16-formula-unit rock-salt MgO supercell with 1 Al_Mg and 1 N_O, most favorable arrangement found, cell and ions relaxed, space group I4mm, referred to pseudo-cubic axes a ≤ b ≤ c by PBEsol on r²SCAN+rVV10 geometries (remark: not checked against measurements) => average a-axis dynamical effective charge of magnesium 1.96 e, avg. Mg Born effective charge (BEC, bb component) 1.97 e, average dynamical effective charge of magnesium in the c direction 1.97 e, average a-axis dynamical effective charge of aluminum 2.97 e, avg. Al Born effective charge (BEC, bb component) 2.80 e, average dynamical effective charge of aluminum in the c direction 2.80 e
rock-salt MgO with 1 Zn for Mg in 16 formula units, stress-free, space group Im-3m, pseudocubic axes a ≤ b ≤ c by PBEsol on r²SCAN+rVV10 geometries (remark: not checked against measurements) => average a-axis dynamical effective charge of magnesium 1.98 e, avg. Mg Born effective charge (BEC, bb component) 1.98 e, average dynamical effective charge of magnesium in the c direction 1.98 e, average a-axis dynamical effective charge of zinc 2.15 e, avg. Zn Born effective charge (BEC, bb component) 2.15 e, average dynamical effective charge of zinc in the c direction 2.15 e